Relaxed structures from a DFT study of a neutral S atom on Si's site in clean Si(001)-2×1, strained by +1.5% in its plane

They can include metastable forms and reference structures, such as a clean host or a free molecule. Learned potentials proposed many of the starting structures, and made any amorphous part.

A slab (H32SSi223), relaxed in r2SCAN+rVV10 with the first 64 atoms held:
256
Lattice="15.6054 0 0 0 15.6054 0 0 0 30" pbc="T T F"
H 1.144 1.951 6
H 2.758 1.951 6
H 5.045 1.951 6
H 6.659 1.951 6
H 8.946 1.951 6
H 10.56 1.951 6
H 12.848 1.951 6
H 14.462 1.951 6
H 1.144 5.852 6
H 2.758 5.852 6
H 5.045 5.852 6
H 6.659 5.852 6
H 8.946 5.852 6
H 10.56 5.852 6
H 12.848 5.852 6
H 14.462 5.852 6
H 1.144 9.753 6
H 2.758 9.753 6
H 5.045 9.753 6
H 6.659 9.753 6
H 8.946 9.753 6
H 10.56 9.753 6
H 12.848 9.753 6
H 14.462 9.753 6
H 1.144 13.655 6
H 2.758 13.655 6
H 5.045 13.655 6
H 6.659 13.655 6
H 8.946 13.655 6
H 10.56 13.655 6
H 12.848 13.655 6
H 14.462 13.655 6
Si 0 1.951 6.955
Si 3.901 1.951 6.955
Si 7.803 1.951 6.955
Si 11.704 1.951 6.955
Si 0 5.852 6.955
Si 3.901 5.852 6.955
Si 7.803 5.852 6.955
Si 11.704 5.852 6.955
Si 0 9.753 6.955
Si 3.901 9.753 6.955
Si 7.803 9.753 6.955
Si 11.704 9.753 6.955
Si 0 13.655 6.955
Si 3.901 13.655 6.955
Si 7.803 13.655 6.955
Si 11.704 13.655 6.955
Si 0 0 8.3
Si 3.901 0 8.3
Si 7.803 0 8.3
Si 11.704 0 8.3
Si 0 3.901 8.3
Si 3.901 3.901 8.3
Si 7.803 3.901 8.3
Si 11.704 3.901 8.3
Si 0 7.803 8.3
Si 3.901 7.803 8.3
Si 7.803 7.803 8.3
Si 11.704 7.803 8.3
Si 0 11.704 8.3
Si 3.901 11.704 8.3
Si 7.803 11.704 8.3
Si 11.704 11.704 8.3
Si 1.951 0 9.638
Si 5.852 0 9.646
Si 9.754 0 9.638
Si 13.655 0 9.646
Si 1.951 3.901 9.639
Si 5.852 3.901 9.646
Si 9.753 3.901 9.639
Si 13.655 3.901 9.647
Si 1.951 7.803 9.639
Si 5.852 7.803 9.647
Si 9.754 7.803 9.639
Si 13.655 7.803 9.647
Si 1.95 11.705 9.639
Si 5.852 11.704 9.647
Si 9.753 11.704 9.639
Si 13.655 11.705 9.647
Si 1.951 1.949 10.978
Si 5.852 1.95 10.993
Si 9.753 1.95 10.979
Si 13.655 1.95 10.993
Si 1.951 5.851 10.978
Si 5.852 5.852 10.993
Si 9.753 5.852 10.979
Si 13.655 5.852 10.993
Si 1.951 9.754 10.978
Si 5.852 9.754 10.993
Si 9.753 9.754 10.979
Si 13.655 9.754 10.993
Si 1.951 13.656 10.978
Si 5.852 13.655 10.993
Si 9.753 13.655 10.979
Si 13.655 13.656 10.993
Si 0.009 1.948 12.329
Si 3.893 1.949 12.329
Si 7.811 1.949 12.329
Si 11.696 1.95 12.329
Si 0.009 5.851 12.329
Si 3.892 5.851 12.329
Si 7.811 5.851 12.329
Si 11.695 5.851 12.329
Si 0.009 9.754 12.329
Si 3.892 9.755 12.329
Si 7.811 9.753 12.329
Si 11.696 9.755 12.329
Si 0.009 13.657 12.329
Si 3.893 13.657 12.329
Si 7.811 13.656 12.329
Si 11.695 13.656 12.329
Si 0.011 0 13.677
Si 3.887 0 13.676
Si 7.811 0 13.676
Si 11.688 0 13.674
Si 0.016 3.898 13.671
Si 3.891 3.9 13.673
Si 7.819 3.899 13.671
Si 11.695 3.9 13.673
Si 0.009 7.802 13.672
Si 3.884 7.803 13.672
Si 7.811 7.802 13.672
Si 11.688 7.803 13.671
Si 0.016 11.707 13.671
Si 3.891 11.706 13.673
Si 7.818 11.705 13.671
Si 11.695 11.706 13.673
Si 1.95 0 15.05
Si 5.848 0 14.995
Si 9.749 0 15.046
Si 13.65 0 14.991
Si 1.954 3.898 15.043
Si 5.856 3.898 14.987
Si 9.757 3.899 15.042
Si 13.661 3.897 14.987
Si 1.946 7.803 15.044
Si 5.846 7.803 14.988
Si 9.749 7.803 15.042
Si 13.65 7.803 14.987
Si 1.954 11.707 15.043
Si 5.856 11.707 14.987
Si 9.757 11.707 15.042
Si 13.661 11.708 14.987
Si 13.654 1.949 16.325
Si 5.854 1.953 16.327
Si 5.849 5.849 16.316
Si 13.657 5.849 16.315
Si 5.849 9.757 16.316
Si 13.657 9.757 16.315
Si 5.854 13.653 16.326
Si 13.654 13.656 16.325
Si 1.952 1.952 16.406
Si 9.753 1.951 16.402
Si 1.948 5.849 16.396
Si 9.753 5.85 16.395
Si 1.948 9.757 16.396
Si 9.753 9.755 16.395
Si 1.952 13.654 16.406
Si 9.753 13.655 16.402
Si 11.744 1.948 17.709
Si 15.563 1.95 17.708
Si 3.946 1.954 17.712
Si 7.763 1.952 17.711
Si 3.94 5.847 17.697
Si 7.759 5.848 17.696
Si 11.748 5.844 17.694
Si 15.563 5.851 17.702
Si 3.939 9.758 17.698
Si 7.759 9.758 17.696
Si 11.748 9.761 17.694
Si 15.563 9.755 17.703
Si 3.947 13.651 17.712
Si 7.763 13.654 17.711
Si 11.744 13.656 17.708
Si 15.564 13.656 17.708
Si 15.519 3.902 19.048
Si 3.974 7.802 19.027
Si 7.762 7.803 19.028
Si 11.799 7.802 19.017
Si 15.571 7.803 19.046
Si 15.519 11.704 19.047
Si 3.987 0 19.05
Si 7.768 0 19.055
Si 11.779 -0.001 19.055
Si 15.568 0 19.055
Si 3.94 3.907 19.058
Si 7.728 3.907 19.052
Si 11.739 3.899 19.05
Si 3.94 11.698 19.058
Si 7.728 11.699 19.052
Si 11.739 11.705 19.05
Si 9.792 7.802 20.213
Si 1.984 0 20.265
Si 9.778 -0.001 20.281
Si 1.916 3.904 20.265
Si 9.728 3.902 20.278
Si 1.983 7.803 20.26
Si 1.916 11.703 20.265
Si 9.728 11.702 20.278
Si 5.882 0.001 20.52
Si 13.677 0 20.519
Si 5.835 3.909 20.523
Si 13.623 3.904 20.517
Si 5.866 7.803 20.484
Si 13.68 7.803 20.501
Si 5.835 11.696 20.523
Si 13.623 11.701 20.517
Si 9.771 5.878 21.539
Si 9.771 9.726 21.538
Si 1.947 1.952 21.578
Si 9.747 1.952 21.595
Si 1.947 5.855 21.578
Si 1.947 9.751 21.578
Si 1.947 13.655 21.579
Si 9.746 13.652 21.595
Si 5.85 1.956 21.911
Si 13.646 1.952 21.911
Si 5.845 5.88 21.902
Si 13.639 5.863 21.9
Si 5.845 9.725 21.902
Si 13.639 9.743 21.9
Si 5.849 13.65 21.911
Si 13.646 13.653 21.911
Si 7.974 5.841 23.021
Si 7.975 9.764 23.021
Si 3.775 1.85 23.117
Si 11.574 1.856 23.132
Si 0.118 2.052 23.116
Si 7.915 2.078 23.129
Si 0.11 5.752 23.112
Si 3.774 5.962 23.123
Si 11.555 5.98 23.106
Si 3.774 9.643 23.122
Si 11.555 9.627 23.106
Si 0.11 9.851 23.111
Si 7.914 13.527 23.128
Si 0.117 13.551 23.118
Si 3.774 13.756 23.118
Si 11.574 13.751 23.131
Si 0.998 -0.001 23.845
Si 2.899 3.905 23.844
Si 10.701 3.926 23.805
Si 0.989 7.801 23.845
Si 2.899 11.701 23.843
Si 10.7 11.681 23.804
Si 8.784 0 23.868
S 8.455 7.803 24.157
Si 3.225 0 24.531
Si 11.006 0 24.518
Si 0.67 3.904 24.523
Si 8.485 3.994 24.452
Si 3.213 7.803 24.541
Si 8.484 11.611 24.452
Si 0.671 11.698 24.525
Si 10.843 7.804 24.575

A slab (H32SSi223), relaxed in r2SCAN+rVV10 with the first 64 atoms held:
256
Lattice="15.6054 0 0 0 15.6054 0 0 0 30" pbc="T T F"
H 1.144 1.951 6
H 2.758 1.951 6
H 5.045 1.951 6
H 6.659 1.951 6
H 8.946 1.951 6
H 10.56 1.951 6
H 12.848 1.951 6
H 14.462 1.951 6
H 1.144 5.852 6
H 2.758 5.852 6
H 5.045 5.852 6
H 6.659 5.852 6
H 8.946 5.852 6
H 10.56 5.852 6
H 12.848 5.852 6
H 14.462 5.852 6
H 1.144 9.753 6
H 2.758 9.753 6
H 5.045 9.753 6
H 6.659 9.753 6
H 8.946 9.753 6
H 10.56 9.753 6
H 12.848 9.753 6
H 14.462 9.753 6
H 1.144 13.655 6
H 2.758 13.655 6
H 5.045 13.655 6
H 6.659 13.655 6
H 8.946 13.655 6
H 10.56 13.655 6
H 12.848 13.655 6
H 14.462 13.655 6
Si 0 1.951 6.955
Si 3.901 1.951 6.955
Si 7.803 1.951 6.955
Si 11.704 1.951 6.955
Si 0 5.852 6.955
Si 3.901 5.852 6.955
Si 7.803 5.852 6.955
Si 11.704 5.852 6.955
Si 0 9.753 6.955
Si 3.901 9.753 6.955
Si 7.803 9.753 6.955
Si 11.704 9.753 6.955
Si 0 13.655 6.955
Si 3.901 13.655 6.955
Si 7.803 13.655 6.955
Si 11.704 13.655 6.955
Si 0 0 8.3
Si 3.901 0 8.3
Si 7.803 0 8.3
Si 11.704 0 8.3
Si 0 3.901 8.3
Si 3.901 3.901 8.3
Si 7.803 3.901 8.3
Si 11.704 3.901 8.3
Si 0 7.803 8.3
Si 3.901 7.803 8.3
Si 7.803 7.803 8.3
Si 11.704 7.803 8.3
Si 0 11.704 8.3
Si 3.901 11.704 8.3
Si 7.803 11.704 8.3
Si 11.704 11.704 8.3
Si 1.951 0 9.637
Si 5.852 0 9.646
Si 9.753 0 9.638
Si 13.655 0 9.646
Si 1.951 3.901 9.639
Si 5.852 3.901 9.647
Si 9.754 3.901 9.639
Si 13.655 3.901 9.647
Si 1.95 7.803 9.638
Si 5.852 7.803 9.646
Si 9.753 7.803 9.639
Si 13.655 7.803 9.647
Si 1.951 11.704 9.639
Si 5.852 11.704 9.647
Si 9.754 11.704 9.639
Si 13.655 11.704 9.647
Si 1.951 1.949 10.978
Si 5.852 1.95 10.993
Si 9.753 1.95 10.979
Si 13.655 1.95 10.993
Si 1.95 5.852 10.978
Si 5.852 5.852 10.993
Si 9.754 5.852 10.979
Si 13.655 5.852 10.993
Si 1.95 9.753 10.979
Si 5.852 9.753 10.993
Si 9.754 9.753 10.979
Si 13.655 9.754 10.993
Si 1.951 13.656 10.978
Si 5.852 13.655 10.993
Si 9.753 13.655 10.979
Si 13.655 13.656 10.993
Si 0.009 1.948 12.329
Si 3.892 1.949 12.329
Si 7.811 1.949 12.329
Si 11.695 1.949 12.329
Si 0.009 5.851 12.33
Si 3.893 5.852 12.329
Si 7.811 5.851 12.329
Si 11.696 5.852 12.329
Si 0.009 9.754 12.33
Si 3.893 9.754 12.329
Si 7.811 9.754 12.329
Si 11.696 9.754 12.329
Si 0.009 13.657 12.329
Si 3.892 13.657 12.329
Si 7.811 13.655 12.329
Si 11.696 13.656 12.329
Si 0.014 0 13.677
Si 3.891 0 13.676
Si 7.818 0 13.675
Si 11.694 0 13.676
Si 0.011 3.898 13.67
Si 3.885 3.901 13.67
Si 7.812 3.9 13.672
Si 11.688 3.9 13.671
Si 0.015 7.803 13.674
Si 3.892 7.803 13.673
Si 7.82 7.802 13.672
Si 11.696 7.803 13.674
Si 0.01 11.707 13.67
Si 3.885 11.706 13.671
Si 7.812 11.705 13.672
Si 11.688 11.706 13.671
Si 1.954 0 15.049
Si 5.856 0 14.991
Si 9.756 0 15.047
Si 13.657 0 14.996
Si 1.948 3.899 15.042
Si 5.846 3.899 14.987
Si 9.75 3.899 15.042
Si 13.652 3.897 14.984
Si 1.954 7.803 15.045
Si 5.858 7.803 14.987
Si 9.758 7.803 15.044
Si 13.659 7.803 14.992
Si 1.947 11.706 15.042
Si 5.846 11.707 14.987
Si 9.75 11.706 15.042
Si 13.652 11.708 14.985
Si 5.851 1.951 16.323
Si 13.651 1.953 16.326
Si 13.658 5.844 16.316
Si 5.853 5.85 16.317
Si 5.852 9.755 16.317
Si 13.658 9.761 16.316
Si 5.851 13.655 16.324
Si 13.651 13.652 16.327
Si 1.95 1.953 16.403
Si 9.752 1.951 16.402
Si 1.95 5.848 16.397
Si 9.757 5.849 16.396
Si 1.95 9.757 16.397
Si 9.757 9.756 16.397
Si 1.95 13.653 16.403
Si 9.752 13.654 16.403
Si 3.944 1.949 17.708
Si 7.759 1.951 17.706
Si 11.741 1.952 17.711
Si 15.562 1.956 17.706
Si 3.943 5.849 17.698
Si 7.763 5.847 17.698
Si 11.751 5.841 17.697
Si 15.565 5.848 17.702
Si 3.943 9.757 17.698
Si 7.762 9.759 17.697
Si 11.751 9.763 17.697
Si 15.565 9.758 17.703
Si 3.944 13.656 17.708
Si 7.76 13.655 17.707
Si 11.741 13.652 17.712
Si 15.562 13.65 17.707
Si 7.72 0.001 19.048
Si 15.523 0 19.04
Si 3.987 3.903 19.047
Si 3.929 7.803 19.034
Si 7.729 7.803 19.027
Si 11.765 7.802 19.014
Si 15.527 7.803 19.037
Si 3.986 11.702 19.048
Si 3.937 0 19.056
Si 11.733 0 19.051
Si 7.772 3.902 19.053
Si 11.775 3.901 19.062
Si 15.565 3.903 19.057
Si 7.772 11.703 19.053
Si 11.774 11.703 19.063
Si 15.565 11.702 19.058
Si 9.752 7.802 20.21
Si 1.915 0.001 20.264
Si 9.718 0 20.269
Si 1.984 3.902 20.264
Si 9.774 3.892 20.295
Si 1.919 7.803 20.26
Si 1.984 11.704 20.265
Si 9.773 11.711 20.297
Si 5.826 0 20.519
Si 13.628 0 20.503
Si 5.887 3.9 20.516
Si 13.674 3.907 20.527
Si 5.823 7.802 20.482
Si 13.635 7.801 20.501
Si 5.887 11.705 20.518
Si 13.674 11.698 20.528
Si 9.795 5.882 21.535
Si 9.794 9.722 21.539
Si 9.731 1.938 21.597
Si 1.949 1.952 21.578
Si 1.951 5.854 21.576
Si 1.95 9.753 21.577
Si 1.949 13.655 21.578
Si 9.73 13.667 21.596
Si 13.658 1.943 21.902
Si 5.855 1.951 21.916
Si 5.833 5.872 21.889
Si 13.642 5.868 21.911
Si 5.833 9.731 21.89
Si 13.644 9.735 21.911
Si 5.855 13.655 21.915
Si 13.66 13.662 21.9
Si 7.964 5.917 22.994
Si 7.962 9.684 22.996
Si 0.121 1.845 23.119
Si 7.917 1.846 23.143
Si 11.583 2.017 23.106
Si 3.777 2.053 23.117
Si 3.774 5.752 23.123
Si 11.551 5.891 23.101
Si 0.118 5.958 23.112
Si 0.118 9.645 23.114
Si 11.555 9.706 23.102
Si 3.773 9.854 23.124
Si 3.777 13.553 23.117
Si 11.584 13.598 23.101
Si 0.122 13.757 23.118
Si 7.917 13.76 23.142
Si 2.899 0.001 23.846
Si 0.996 3.902 23.84
Si 0.995 11.7 23.841
Si 10.663 0.004 23.864
Si 8.796 3.902 23.863
Si 2.895 7.803 23.852
Si 8.781 11.701 23.866
S 8.564 7.799 24.203
Si 11.017 3.941 24.349
Si 11.004 11.665 24.319
Si 10.937 7.799 24.395
Si 0.675 -0.002 24.533
Si 3.222 3.9 24.531
Si 0.671 7.8 24.532
Si 3.222 11.706 24.531
Si 8.445 0.001 24.568

A slab (H32SSi223), relaxed in r2SCAN+rVV10 with the first 64 atoms held:
256
Lattice="15.6054 0 0 0 15.6054 0 0 0 30" pbc="T T F"
H 1.144 1.951 6
H 2.758 1.951 6
H 5.045 1.951 6
H 6.659 1.951 6
H 8.946 1.951 6
H 10.56 1.951 6
H 12.848 1.951 6
H 14.462 1.951 6
H 1.144 5.852 6
H 2.758 5.852 6
H 5.045 5.852 6
H 6.659 5.852 6
H 8.946 5.852 6
H 10.56 5.852 6
H 12.848 5.852 6
H 14.462 5.852 6
H 1.144 9.753 6
H 2.758 9.753 6
H 5.045 9.753 6
H 6.659 9.753 6
H 8.946 9.753 6
H 10.56 9.753 6
H 12.848 9.753 6
H 14.462 9.753 6
H 1.144 13.655 6
H 2.758 13.655 6
H 5.045 13.655 6
H 6.659 13.655 6
H 8.946 13.655 6
H 10.56 13.655 6
H 12.848 13.655 6
H 14.462 13.655 6
Si 0 1.951 6.955
Si 3.901 1.951 6.955
Si 7.803 1.951 6.955
Si 11.704 1.951 6.955
Si 0 5.852 6.955
Si 3.901 5.852 6.955
Si 7.803 5.852 6.955
Si 11.704 5.852 6.955
Si 0 9.753 6.955
Si 3.901 9.753 6.955
Si 7.803 9.753 6.955
Si 11.704 9.753 6.955
Si 0 13.655 6.955
Si 3.901 13.655 6.955
Si 7.803 13.655 6.955
Si 11.704 13.655 6.955
Si 0 0 8.3
Si 3.901 0 8.3
Si 7.803 0 8.3
Si 11.704 0 8.3
Si 0 3.901 8.3
Si 3.901 3.901 8.3
Si 7.803 3.901 8.3
Si 11.704 3.901 8.3
Si 0 7.803 8.3
Si 3.901 7.803 8.3
Si 7.803 7.803 8.3
Si 11.704 7.803 8.3
Si 0 11.704 8.3
Si 3.901 11.704 8.3
Si 7.803 11.704 8.3
Si 11.704 11.704 8.3
Si 1.95 0 9.639
Si 5.852 0 9.646
Si 9.753 0 9.639
Si 13.655 0 9.646
Si 1.95 3.902 9.639
Si 5.852 3.902 9.646
Si 9.754 3.902 9.638
Si 13.655 3.902 9.646
Si 1.95 7.802 9.639
Si 5.852 7.802 9.646
Si 9.753 7.802 9.638
Si 13.654 7.802 9.646
Si 1.95 11.704 9.641
Si 5.852 11.704 9.646
Si 9.754 11.704 9.639
Si 13.655 11.704 9.646
Si 1.949 1.952 10.979
Si 5.853 1.951 10.992
Si 9.754 1.951 10.978
Si 13.654 1.952 10.992
Si 1.949 5.852 10.981
Si 5.853 5.852 10.992
Si 9.754 5.852 10.979
Si 13.654 5.852 10.992
Si 1.95 9.751 10.98
Si 5.853 9.752 10.992
Si 9.754 9.752 10.978
Si 13.654 9.752 10.991
Si 1.948 13.656 10.982
Si 5.853 13.655 10.992
Si 9.755 13.655 10.979
Si 13.655 13.655 10.992
Si 0.006 1.953 12.33
Si 3.894 1.952 12.327
Si 7.813 1.951 12.328
Si 11.696 1.952 12.329
Si 0.005 5.851 12.331
Si 3.894 5.852 12.328
Si 7.812 5.851 12.329
Si 11.696 5.852 12.33
Si 0.005 9.75 12.329
Si 3.894 9.751 12.328
Si 7.812 9.752 12.328
Si 11.696 9.752 12.329
Si 0.004 13.656 12.334
Si 3.894 13.657 12.328
Si 7.813 13.655 12.329
Si 11.698 13.656 12.33
Si 0.008 0.005 13.676
Si 3.894 0.004 13.672
Si 7.821 0.001 13.671
Si 11.696 0.003 13.674
Si 0.004 3.901 13.677
Si 3.888 3.902 13.671
Si 7.814 3.901 13.674
Si 11.688 3.902 13.674
Si 0.01 7.8 13.676
Si 3.895 7.801 13.674
Si 7.822 7.801 13.672
Si 11.696 7.802 13.675
Si 0.005 11.7 13.672
Si 3.886 11.704 13.666
Si 7.814 11.703 13.671
Si 11.69 11.703 13.67
Si 1.952 0.001 15.037
Si 5.86 0.003 14.987
Si 9.76 0.001 15.044
Si 13.653 0.01 15.002
Si 1.947 3.901 15.038
Si 5.85 3.899 14.989
Si 9.751 3.901 15.046
Si 13.644 3.903 14.998
Si 1.954 7.802 15.039
Si 5.863 7.799 14.99
Si 9.759 7.802 15.046
Si 13.655 7.799 15
Si 1.947 11.701 15.035
Si 5.847 11.703 14.982
Si 9.753 11.705 15.04
Si 13.648 11.701 14.992
Si 5.86 1.952 16.325
Si 13.638 1.962 16.344
Si 5.863 5.847 16.324
Si 13.644 5.848 16.337
Si 5.857 9.753 16.316
Si 13.651 9.752 16.331
Si 5.851 13.654 16.311
Si 13.653 13.654 16.319
Si 1.947 1.951 16.392
Si 9.757 1.951 16.402
Si 1.95 5.851 16.392
Si 9.759 5.851 16.402
Si 1.953 9.753 16.392
Si 9.761 9.756 16.397
Si 1.945 13.652 16.385
Si 9.757 13.654 16.394
Si 3.94 1.938 17.692
Si 7.773 1.949 17.71
Si 11.725 1.964 17.74
Si 15.564 1.955 17.704
Si 7.774 5.843 17.711
Si 11.733 5.849 17.73
Si 3.945 5.851 17.691
Si 15.567 5.852 17.701
Si 3.947 9.753 17.696
Si 7.768 9.767 17.694
Si 11.742 9.758 17.718
Si 15.572 9.759 17.7
Si 3.935 13.648 17.683
Si 7.761 13.652 17.688
Si 11.746 13.654 17.702
Si 15.565 13.655 17.696
Si 15.518 0 19.038
Si 3.974 3.896 19.022
Si 15.568 3.905 19.049
Si 3.938 7.798 19.038
Si 7.743 7.81 19.027
Si 15.535 7.805 19.036
Si 3.984 11.706 19.033
Si 7.771 11.713 19.042
Si 15.573 11.709 19.044
Si 3.921 15.59 19.031
Si 7.72 15.594 19.036
Si 7.793 3.894 19.065
Si 11.741 3.916 19.109
Si 11.741 7.803 19.064
Si 11.777 11.713 19.056
Si 11.737 15.599 19.052
Si 1.986 3.893 20.255
Si 1.93 7.802 20.262
Si 9.72 7.872 20.282
Si 1.987 11.705 20.255
Si 9.772 11.734 20.276
Si 9.72 15.544 20.257
Si 1.911 15.596 20.256
Si 9.741 3.882 20.404
Si 13.628 0.001 20.509
Si 5.883 3.855 20.47
Si 13.681 3.908 20.515
Si 5.848 7.838 20.482
Si 13.645 7.817 20.502
Si 5.881 11.709 20.493
Si 13.687 11.715 20.508
Si 5.808 15.572 20.48
Si 9.752 1.84 21.59
Si 1.948 1.943 21.566
Si 1.989 5.844 21.564
Si 9.847 5.946 21.573
Si 1.962 9.755 21.57
Si 9.76 9.809 21.583
Si 1.951 13.65 21.577
Si 9.744 13.645 21.609
Si 5.816 5.838 21.778
Si 5.83 1.91 21.855
Si 13.649 1.954 21.897
Si 13.684 5.872 21.881
Si 5.867 9.773 21.891
Si 13.664 9.762 21.89
Si 5.86 13.643 21.9
Si 13.65 13.664 21.901
S 7.953 5.874 22.934
Si 7.859 1.743 23.092
Si 0.121 1.853 23.11
Si 3.78 2.038 23.095
Si 11.582 2.046 23.125
Si 3.822 5.742 23.135
Si 11.633 5.799 23.141
Si 0.155 5.957 23.106
Si 0.132 9.658 23.103
Si 7.935 9.68 23.085
Si 3.796 9.865 23.1
Si 11.593 9.87 23.084
Si 3.786 13.546 23.108
Si 11.585 13.578 23.117
Si 7.916 13.749 23.137
Si 0.118 13.758 23.113
Si 8.935 3.744 23.283
Si 10.68 0.011 23.795
Si 1.02 3.9 23.834
Si 2.934 7.81 23.828
Si 10.718 7.83 23.758
Si 1.006 11.71 23.838
Si 8.829 11.708 23.769
Si 2.905 15.595 23.836
Si 0.681 0.003 24.517
Si 3.251 3.881 24.527
Si 10.933 3.93 24.479
Si 0.712 7.807 24.51
Si 8.478 7.81 24.508
Si 3.234 11.703 24.524
Si 11.039 11.712 24.518
Si 8.468 15.586 24.587
